DFT results

Q: What does r²SCAN give for Hf2PtGe2 (C2/m)?
A: The plasma frequency is 2.63 eV, the rms Fermi velocity is 4.22 ×10⁵ m/s, the resistivity times mean free path is 32.9 ×10⁻¹⁶ Ω m², the lowest plasma frequency is 2.38 eV, the highest plasma frequency is 2.90 eV and the resistivity times mean free path along best axis is 29.5 ×10⁻¹⁶ Ω m².

Q: What does r²SCAN give for triclinic Cu2 La2 O5 (P-1)?
A: The log moment slope with log volume is 0.36 and the hydrostatic bulk modulus is 143 GPa.

Task: estimate the r²SCAN result for tetragonal Be2 N2 Ra1 (I4/mcm).
Answer: volume 14.2 Å³/atom

Q: What does r²SCAN+U shifted to the HSE06 gap give for tetragonal Ni2 O8 Sr1 V2 (I4₁cd)?
A: The refractive index at 589 nm (across c) is 2.20 and the refractive index at 589 nm (along c) is 2.16.

Q: What does r²SCAN+rVV10 give for TlCuSbBr6 (C2)?
A: The electron density of states mass is 9.6 m_e, the effective density of conduction states at 300 K is 7.4e+20 per cm³, the distance to the next conduction band of its spin is 2.24 eV, the hole mass is 2.4 m_e, the hole density of states mass is 4.2 m_e and the effective density of valence states at 300 K is 2.1e+20 per cm³.

Q: What does r²SCAN give for hexagonal Bi1 Ga1 Mg14 (P-6m2)?
A: The states at the Fermi level per eV per atom of its element (Ga 4s) is 0.065, the states at the Fermi level per eV per atom of its element (Ga 4p) is 0.52, the states at the Fermi level per eV per atom of its element (Bi 6s) is 0.011 and the states at the Fermi level per eV per atom of its element (Bi 6p) is 0.30.

Task: estimate the r²SCAN result for monoclinic Ag1 Ba2 Zn3 (Cm).
Answer: interband ε2 (3 eV) 7.3 and interband ε2 (5 eV) 3.7

Q: What does r²SCAN give for tetragonal Ag2 Zr3 (I4/mmm)?
A: The unscreened plasma energy of free electrons is 4.13 eV, the least unscreened plasma energy over polarisations is 2.75 eV, the lowest plasmon is 12.47 eV, the sunlight absorbed by an opaque piece is 41 %, the daylight through a 10 nm film is 21 % and the width of hyperbolic range is 0.00 eV.

Task: estimate the r²SCAN result for Ba2Mg3Cd (P63/mmc).
Answer: width of hyperbolic range 0.00 eV and mean interband ε2 from 800 to 2500 nm 40

Q: What does r²SCAN+U give for rhombohedral Mn3 O8 Sn1 (R-3m)?
A: The volume is 11.9 Å³/atom.

Task: estimate the r²SCAN result for rhombohedral Ag1 Na4 Pu3 S8 (R-3m).
Answer: nearest neighbours (Pu–S) 2.72 Å, nearest neighbours (Ag–S) 2.81 Å and nearest neighbours (Na–S) 2.87 Å

Task: estimate the r²SCAN result for monoclinic La2 S6 Sc1 Y1 (P2₁/c).
Answer: gap slope with pressure -12.5 meV/GPa, calculated gap slope with log volume 0.91 eV, calculated least direct gap slope with log volume 0.91 eV and hydrostatic bulk modulus 72.6 GPa

Q: What does r²SCAN give for orthorhombic Ga1 La2 Na1 S5 (Cmc2₁)?
A: The electrons per atom (filled shells, La 5d) is 1.7, the electrons per atom (filled shells, La 4f) is 0.2, the band centre from the valence band top (filled shells, La 4f) is -1.37 eV, the electrons per atom (filled shells, Ga 4s) is 1.0, the band centre from the valence band top (filled shells, Ga 4s) is -7.47 eV and the electrons per atom (filled shells, Ga 4p) is 1.7.

Q: What does r²SCAN+rVV10 give for triclinic C₁₃H₁₂F₃IN₂ (P-1)?
A: The energy above hull is 329 meV/atom, the cohesive energy is 4.78 eV/atom, the density is 1.95 g/cm³ and the formation energy with spin-orbit coupling is -0.205 eV/atom.

Task: estimate the r²SCAN+rVV10 result for Cs3CeAc3Te8 (R-3m).
Answer: energy of formation -1.66 eV/atom

Task: estimate the r²SCAN result for tetragonal Al1 Sn3 Sr2 Zn4 (P-4m2).
Answer: states at the Fermi level 0.22 per eV per atom